Calculated properties

crystal & system & method & remark & result \\
\hline
Si–N bond cleavage by aqueous OH⁻ in the silicon nitride cluster model Si(NH2)3-NHSi(OH)3 & 3 additional explicit water molecules, 1 M etchant, associative mechanism & ωB97M-V/C-PCM//B3LYP-D4 & this method missed its lab check & G(INT4, adduct) − G(separated reactants) at 25 °C 21.3 kJ/mol; relative free energy ΔG of the Si–N bond-breaking transition state TS5 at 25 °C (separated reactants taken as zero) 16.6 kJ/mol; ΔG of the product complex vs. separated reactants (25 °C) -48.9 kJ/mol \\
cleavage of the Si–O bond by aqueous H2PO4⁻ in the SiF3-OSi(OH)3 cluster model of SiO2 & 3 additional explicit water molecules, 1 M etchant, associative mechanism & PBE0-D3(BJ)/SMD//B3LYP-D4 & this method missed its lab check & G(INT4, adduct) − G(separated reactants) at 25 °C -1.3 kJ/mol; relative free energy ΔG of the Si–O bond-breaking transition state TS5 at 25 °C (separated reactants taken as zero) 12.9 kJ/mol; ΔG of the product complex vs. separated reactants (25 °C) -19.4 kJ/mol \\
the aqueous cleavage of the Si-N bond of Si(NH2)2(OH)-NHSiH3 (a cluster model of silicon nitride) by water (helped by NH3) & 3 further explicit waters, etchant at 1 mol/L, associative path & PBE0-D3(BJ)/SMD//B3LYP-D4 & this method missed its lab check & G(INT4, adduct) − G(separated reactants) at 25 °C 14.4 kJ/mol; relative free energy ΔG of the Si–N bond-breaking transition state TS5 at 25 °C (separated reactants taken as zero) 16.7 kJ/mol; ΔG of the product complex vs. separated reactants (25 °C) -24.2 kJ/mol \\
the aqueous cleavage of the Si-O bond of Si(NH2)3-OSiH3 (a cluster model of silicon oxynitride) by water (helped by H3PO4) & 3 further explicit waters, etchant at 1 mol/L, associative path & r2SCAN-D4/SMD//B3LYP-D4 & this method missed its lab check & G(INT4, adduct) − G(separated reactants) at 25 °C -52.5 kJ/mol; Gibbs energy of the fifth transition state relative to the separated reactants (Si-O forms and H transfer, 25 °C) -30.0 kJ/mol; relative free energy ΔG of the adduct IM5 at 25 °C (separated reactants taken as zero) -96.1 kJ/mol; Gibbs energy of the sixth transition state relative to the separated reactants (Si-O breaks and H transfer, 25 °C) -24.6 kJ/mol; ΔG of the product complex vs. separated reactants (25 °C) -60.2 kJ/mol \\
the aqueous cleavage of the Ge-O bond of Ge(OH)2F-OGe(OH)3 (a cluster model of GeO2) by HF & 3 further explicit waters, etchant at 1 mol/L, associative path & PBE0-D3(BJ)/SMD//B3LYP-D4 & this method missed its lab check & G(INT4, adduct) − G(separated reactants) at 25 °C 22.1 kJ/mol; relative free energy ΔG of the adduct IM5 at 25 °C (separated reactants taken as zero) 24.0 kJ/mol; G_rel of the 6th TS (Ge–O bond scission, T = 25 °C, zero at separated reactants) 25.0 kJ/mol; ΔG of the product complex vs. separated reactants (25 °C) 3.0 kJ/mol \\
the aqueous cleavage of the Si-N bond of Si(NH2)2(OH)-NHSiH3 (a cluster model of silicon nitride) by water (helped by H2SO4) & 3 further explicit waters, etchant at 1 mol/L, its parts already together, associative path & r2SCAN-D4/SMD//B3LYP-D4 & this method missed its lab check & G(INT4, adduct) − G(separated reactants) at 25 °C -65.5 kJ/mol; relative free energy ΔG of the Si–N bond-breaking transition state TS5 at 25 °C (separated reactants taken as zero) -43.7 kJ/mol; ΔG of the product complex vs. separated reactants (25 °C) -140.3 kJ/mol \\
hydrolytic Si–N scission mediated by aqueous NH3 in a Si(NH2)2F-NHSiH3 cluster representing silicon nitride & 3 additional explicit water molecules, 1 M etchant, associative mechanism & LC-ωPBE-D3(BJ)/SMD//B3LYP-D4 & this method missed its lab check & G(INT4, adduct) − G(separated reactants) at 25 °C 9.8 kJ/mol; relative free energy ΔG of the Si–N bond-breaking transition state TS5 at 25 °C (separated reactants taken as zero) 28.3 kJ/mol; ΔG of the product complex vs. separated reactants (25 °C) -42.1 kJ/mol \\
the aqueous cleavage of the Si-N bond of Si(NH2)2F-NHSiH3 (a cluster model of silicon nitride) by water (helped by H2PO4⁻) & 3 further explicit waters, etchant at 1 mol/L, associative path & r2SCAN-D4/SMD//B3LYP-D4 & this method missed its lab check & G(INT4, adduct) − G(separated reactants) at 25 °C -37.9 kJ/mol; Gibbs energy of the fifth transition state relative to the separated reactants (Si-O forms, 25 °C) -13.6 kJ/mol; relative free energy ΔG of the adduct IM5 at 25 °C (separated reactants taken as zero) -28.3 kJ/mol; ΔG(INT6) vs. separated reactants (adduct, 25 °C) -48.8 kJ/mol; Gibbs energy of the seventh transition state relative to the separated reactants (H transfer, 25 °C) -48.3 kJ/mol; G(Int7, adduct) − G(separated reactants) at 25 °C -56.2 kJ/mol \\